According to r²SCAN, an O atom (bonded to 4 Zn; 3.93 Å from the defect) at interstitial H (charge -1; as H on metal; nearest metals Ga at 1.6 Å, Zn at 1.7 Å, Zn at 2.8 Å, Ga at 3.1 Å and Zn at 3.4 Å) in amorphous Ga-Zn oxide (Ga:Zn = 1:2) (remark: such values missed their lab check; a learned potential made the glass; usually not the lowest form at this charge; includes a lasting rearrangement of the glass) has a ¹⁷O quadrupolar coupling constant C_Q of -1.42 MHz and an electric field gradient asymmetry parameter of 0.61. According to r2SCAN+rVV10 + transition-state theory with a kT/h prefactor, a Si dangling bond (backed by two Si and one Ge, a centre of the Pb family) near the interface of SiO$_{2}$ on Si$_{0.5}$Ge$_{0.5}$(001) coherently strained to Si (0.9 Å into the Si0.5Ge0.5 from interface 1, total charge 0, reaction: Si• + HCl → Si-Cl + H) (remark: one path at one site in one model; a route with other bond changes is lower; the released atom ends up bonded, not free; the products have a lower arrangement; not checked against measurements) has a log10 k_−1 (k_−1 in s⁻¹, reverse step, ZPE-corrected) at 125 °C of 2.1 and a log10 k_−1 (k_−1 in s⁻¹, reverse step, ZPE-corrected) at 400 °C of 6.8. At the binary-encounter-Bethe (BEB) theory on Hartree-Fock orbitals with an ωB97M-V threshold level, gaseous PtMe3(NH2) (name: amidotrimethylplatinum) (remark: not checked against measurements) shows a total electron-impact ionization cross section Q$_{ion}$(70 eV) of 17.6 Å², a total electron-impact ionization cross section Q$_{ion}$(100 eV) of 17.3 Å², a total electron-impact ionization cross section Q$_{ion}$(200 eV) of 13.9 Å², a total electron-impact ionization cross section Q$_{ion}$(500 eV) of 8.22 Å² and a total electron-impact ionization cross section Q$_{ion}$(1000 eV) of 5.00 Å². According to HSE06 on r2SCAN+rVV10 geometries, antipolar orthorhombic (Pbca) Hf0.5Zr0.5O2 with Mg on 6.25% of the cation sites and compensating vacancies on 3.12% of the O sites (clamped to the polar phase's (001) plane at -2% biaxial strain, in its own lowest orientation, one quasi-random Hf15Zr15Mg2O62 cell) (remark: not checked against measurements) has an offset of the highest occupied level from that of the polar Pca2_1 film, aligned at the anions of -0.08 eV and a CBM relative to the polar Pca21 film's CBM, anion-aligned of -0.21 eV. At the RPBE//r2SCAN+rVV10 level, the reaction Pb* + 2 F* + HCl(g) → Pb vacancy + PbFCl(g) + HF(g) at a top Pb atom (originally bonded to 7 F) on (111) face of β-PbF$_{2}$ (periodic surface cell, 1.35 nm² in area) (remark: r2SCAN+rVV10 missed its lab check on which materials etch; may include a rearrangement of the surface; the vacancy's form may be peculiar to r2SCAN+rVV10) shows a ΔE$_{rxn}$ per atom removed (overall reaction) of 2.57 eV. According to HSE06 on r2SCAN+rVV10 geometries, antipolar orthorhombic (Pbca) Hf0.5Zr0.5O2 with Al on 6.25% of the cation sites, Ti on 3.12% of the cation sites and compensating vacancies on 1.56% of the O sites (stress-free, one quasi-random Zr15Hf14Al2TiO63 cell) (remark: not checked against measurements) has an energy relative to the polar o-phase (Pca2_1) of 8.7 meV per formula unit. According to r2SCAN on r2SCAN+rVV10 geometries, reacted acetic acid (split into C2H3O2 (with no bond to the surface) and H (on N)) on NH$_{2}$/NH$_{3}$-terminated GaN(0001) (3:1, one adsorbate on each top Ga atom) (coverage 0.95 × 10¹⁴ cm⁻²) (remark: the slab has an unscreened polarization field; other products may be lower) has a vacuum level with the adsorbate relative to that of the adsorbate-free surface of 0.78 eV. According to r2SCAN+rVV10, a wurtzite AlN(0001) capacitor with short-circuited Ni(001) electrodes (8 cation layers, fcc nickel pseudomorphic to the film, single ferroelectric domain, abrupt junctions) (remark: not checked against measurements; the electrode is strained by up to 5.8%) has a polarisation along the film normal at mid-thickness as a proportion of its bulk value of 100 %.